First-principles data

Crystal; Space group; Method; Remark; Result
titanium vanadium carbide (Ti₅VC₄); C2/m; r2SCAN; -; "maximum magnetic moment on an individual atom 0.71 Bohr magnetons; μ0M 0.00 T; absolute spin polarisation at the Fermi level 0.00 %; FM stabilisation energy against the most favourable competing order -9.8 meV per magnetic atom"
tantalum cobalt silicide (Ta₂Co₃Si); P6₃/mmc; r2SCAN; the magnetic order is undecided; "maximum magnetic moment on an individual atom 0.08 Bohr magnetons; μ0M 0.06 T; absolute spin polarisation at the Fermi level 12 %; FM stabilisation energy against the most favourable competing order 0.0 meV per magnetic atom"
zirconium molybdenum oxide (Zr₁₅MoO₃₂); P1; r2SCAN; the magnetic order is undecided; "maximum magnetic moment on an individual atom 1.11 Bohr magnetons; μ0M 0.04 T; FM stabilisation energy against the most favourable competing order 0.0 meV per magnetic atom"
scandium aluminum oxide (Sc₉Al₃O₂); P3̄m1; r²SCAN+rVV10; -; "maximum magnetic moment on an individual atom 0.24 Bohr magnetons; μ0M 0.17 T; absolute spin polarisation at the Fermi level 13 %; FM stabilisation energy against the most favourable competing order 6 meV per magnetic atom"
SrMnO₂I; Cmcm; r²SCAN+U; -; "maximum magnetic moment on an individual atom 3.24 Bohr magnetons; μ0M 0.00 T; FM stabilisation energy against the most favourable competing order -41 meV per magnetic atom"
barium chromium nitride (BaCrN₂); P4/nmm; r2SCAN; the magnetic order is undecided; "maximum magnetic moment on an individual atom 1.64 Bohr magnetons; μ0M 0.39 T; absolute spin polarisation at the Fermi level 100 %; FM stabilisation energy against the most favourable competing order 0.0 meV per magnetic atom"
intermetallic NbCoRu; Imma; r2SCAN; -; "maximum magnetic moment on an individual atom 1.70 Bohr magnetons; μ0M 0.50 T; absolute spin polarisation at the Fermi level 11 %; FM stabilisation energy against the most favourable competing order 34 meV per magnetic atom"
intermetallic CaNiIr; Imma; r2SCAN; the magnetic order is undecided; "maximum magnetic moment on an individual atom 0.16 Bohr magnetons; μ0M 0.05 T; absolute spin polarisation at the Fermi level 7 %; FM stabilisation energy against the most favourable competing order 1 meV per magnetic atom"
silver manganese fluoride (Ag₃MnF₇); Cm; r²SCAN+rVV10; -; "maximum magnetic moment on an individual atom 2.46 Bohr magnetons; μ0M 0.00 T; FM stabilisation energy against the most favourable competing order -1 meV per magnetic atom"
intermetallic BaSr₂Ag; Pnma; r2SCAN; -; "maximum magnetic moment on an individual atom 0.07 Bohr magnetons; μ0M 0.04 T; absolute spin polarisation at the Fermi level 15 %"
cerium zinc antimonide (Ce₂ZnSb₄); P4̄m2; r²SCAN+rVV10; the magnetic order is undecided; "maximum magnetic moment on an individual atom 0.92 Bohr magnetons; μ0M 0.11 T; absolute spin polarisation at the Fermi level 53 %"
polydymite (Ni₃S₄); -; r²SCAN+rVV10; -; "maximum magnetic moment on an individual atom 0.37 Bohr magnetons; μ0M 0.03 T; absolute spin polarisation at the Fermi level 57 %"
scandium cobalt carbide (Sc₃CoC₄); Immm; r²SCAN+rVV10; -; maximum magnetic moment on an individual atom 0.52 Bohr magnetons
MgNiSi₂O₆; C2/c; r2SCAN; the magnetic order is undecided; "maximum magnetic moment on an individual atom 1.68 Bohr magnetons; μ0M 0.23 T; FM stabilisation energy against the most favourable competing order -1 meV per magnetic atom"
intermetallic Pd₃Cu₂; P4/mmm; r2SCAN; the magnetic order is undecided; "maximum magnetic moment on an individual atom 0.10 Bohr magnetons; μ0M 0.02 T; absolute spin polarisation at the Fermi level 21 %; FM stabilisation energy against the most favourable competing order 0.0 meV per magnetic atom"
manganese platinum boride (MnPt₃B); Pm3̄m; r2SCAN; -; "maximum magnetic moment on an individual atom 4.51 Bohr magnetons; μ0M 0.00 T; absolute spin polarisation at the Fermi level 0.00 %; FM stabilisation energy against the most favourable competing order -32 meV per magnetic atom"
neodymium antimonide (Nd₅Sb₃); P6₃/mcm; r2SCAN; "4f moments left out; the magnetic order is undecided"; "maximum magnetic moment on an individual atom 0.21 Bohr magnetons; μ0M 0.05 T; absolute spin polarisation at the Fermi level 12 %; FM stabilisation energy against the most favourable competing order 1 meV per magnetic atom"
intermetallic SrGdBi; I4/mmm; LDA; the magnetic order is undecided; "maximum magnetic moment on an individual atom 7.26 Bohr magnetons; μ0M 0.92 T; absolute spin polarisation at the Fermi level 4 %; FM stabilisation energy against the most favourable competing order 3 meV per magnetic atom"
cesium chromium iridium fluoride (Cs₁₂CrIr₃F₂₈); Immm; r2SCAN; the magnetic order is undecided; "maximum magnetic moment on an individual atom 1.74 Bohr magnetons; μ0M 0.01 T; FM stabilisation energy against the most favourable competing order 0.0 meV per magnetic atom"
NiAsO3; P-31m; r²SCAN+U+rVV10; -; "maximum magnetic moment on an individual atom 1.70 Bohr magnetons; μ0M 0.00 T; FM stabilisation energy against the most favourable competing order -11 meV per magnetic atom"
intermetallic Mn₃Co₄Ga; Im3̄m; r2SCAN; -; "maximum magnetic moment on an individual atom 3.01 Bohr magnetons; μ0M 1.54 T; absolute spin polarisation at the Fermi level 70 %; FM stabilisation energy against the most favourable competing order 46 meV per magnetic atom"
dysprosium sulfide (Dy₅S₄); R3̄m; r2SCAN; "4f moments left out; the magnetic order is undecided"; "maximum magnetic moment on an individual atom 0.08 Bohr magnetons; μ0M 0.03 T; absolute spin polarisation at the Fermi level 2 %"
gadolinium tantalum niobium oxide (Gd₁₂Ta₃NbO₂₈); C2/m; r2SCAN; the magnetic order is undecided; "maximum magnetic moment on an individual atom 6.88 Bohr magnetons; μ0M 0.55 T; FM stabilisation energy against the most favourable competing order -3 meV per magnetic atom"
CaCr4C4; I4/m; revTPSS; -; "maximum magnetic moment on an individual atom 0.49 Bohr magnetons; μ0M 0.26 T; absolute spin polarisation at the Fermi level 27 %; FM stabilisation energy against the most favourable competing order 6 meV per magnetic atom"